CdHgZn8Se6Te4 [C2] / r2SCAN / electron effective mass: 0.10 m_0